When the (10-10) surface of Ca2RhIn3 in P63/mmc (15.3 Å film) is calculated with hybrid DFT (HSE06), the theoretical band gap is 0.0 eV.
We ran DFT-PBEsol on Ru substituting for Cd (Ru_Cd) in CdAs₂ in #98 (1 out of 8) (remark: doubtful) and found that its substitution energy is 2.2 eV.
We ran DFT-PBEsol on Zn₂GaPN₄ in #31 and found that its transverse speed of sound in a polycrystal is 4.253 km/s and its elastic Debye temperature is 642.5 K.
When a Tl₂PtCl₄Br₂(101) slab in #139 (11.4 Å thick) is calculated with hybrid DFT (HSE06), the theoretical smallest direct gap is 2.814 eV.
When Co₅B₂Si in #69 is calculated with DFT (r2SCAN), the lattice constant a is 7.785 Å, the lattice constant b is 7.785 Å and the lattice constant c is 9.761 Å.
We ran DFT-PBEsol on a SrRuNiO₆(11-20) slab in #149 (5.0 Å thick) and found that its net magnetic moment is 0.4 μB per atom.
When Ti₂MnPd₃Cd₂ in #69 is calculated with PBEsol+DMFT, the largest lasting moment of a d shell in the paramagnet is 1.728 μB, the largest instantaneous moment of a d shell is 2.638 μB and the mass enhancement of the quasiparticles is 1.953.
We ran r2SCAN+rVV10 on Ni substituting for Cr in Cr2Rh in Fd-3m (1 in 16) and found that its substitution energy is 0.2 eV.
We ran AM05 on ordered In₁.₅Ga₁.₅Se₄ in #166 and found that its density of states within about 0.4 eV of the Fermi level is 0.273 states/eV per atom.
When a neutral Ag monovacancy (V_Ag) in AgInBi in #216 (supercell size: 24 atoms) is calculated with DFT (r2SCAN), the density of states within about 0.4 eV of the Fermi level is 0.513 states/eV per atom.
We ran hybrid DFT (HSE06) on Zn substituting for Al in purple plague (AuAl2) in Fm-3m (1 in 16) (remark: doubtful: it includes the strain energy of another functional's geometry) and found that its substitution energy is 0.6 eV.
We ran PBEsol+DMFT on an InCrO₂(11-20) slab in #166 (6.0 Å thick) and found that its largest lasting moment of a d shell in the paramagnet is 2.912 μB and its largest instantaneous moment of a d shell is 3.062 μB.
We ran hybrid DFT (HSE06) on the (11-20) surface of MgYAlGe2 in P3m1 (4.2 Å film) and found that its electron affinity is 3.4 eV.
When a BeZnTe₂(010) slab in #33 (4.1 Å thick) is calculated with hybrid DFT (HSE06), the ionization potential is 6.3 eV.
When Si substituting for Ga (Si_Ga) in Cr₃GaN in #166 (1 out of 7) is calculated with DFT-PBEsol, the density of states within about 0.4 eV of the Fermi level is 1.051 states/eV per atom.
When GaAl₂N₃ in #12 is calculated with DFT (r2SCAN), the lattice constant a is 12.63 Å, the lattice constant b is 2.900 Å and the lattice constant c is 5.805 Å.
When ScFeCo2Sb2 in Pmn21 is calculated with TASK, the density of states within about 0.4 eV of the Fermi level is 0.457 states/eV per atom, the spin polarisation near the Fermi level is 39.78 % and the largest spin moment on one atom is 3.270 μB.
When K₂LaO₆At in #225 is calculated with HSE12 (remark: doubtful: the result may have an error that comes from the set-up or the analysis), the theoretical widest gap near the Fermi level is 3.825 eV.
When Re substituting for W in wolframite-type MgWO4 in P2/c (1 in 4) is calculated with DFT (r2SCAN) (remark: doubtful: two programs disagree under PBEsol), the largest spin moment on one atom is 0.461 μB.
When a sheet of SiBiTe₃ in #162 (2 monolayers) is calculated with HSE06+D3, the electron affinity is 3.8 eV.
When a neutral O interstitial defect (Oᵢ) in Au₂Ag in #139 (supercell size: 27 atoms) is calculated with optPBE-vdW (remark: doubtful), the density of states within about 0.4 eV of the Fermi level is 0.242 states/eV per atom.
When Li substituting for Cu (Li_Cu) in Ti₂TaCu₆ in #191 (5.56% Li doping) is calculated with hybrid DFT (HSE06), the density of states within about 0.4 eV of the Fermi level is 0.456 states/eV per atom.
We ran DFT (r2SCAN) on a neutral B interstitial defect (Bᵢ) in Pt₅ZnAs in #123 (supercell size: 28 atoms) and found that its density of states within about 0.4 eV of the Fermi level is 0.252 states/eV per atom.
We ran vdW-DF2 on an ordered In₀.₅Al₀.₅P₀.₅Sb₀.₅(11-20) slab in #156 (8.5 Å thick) (remark: doubtful: it includes the strain energy of another functional's geometry) and found that its surface energy is 0.5 J/m².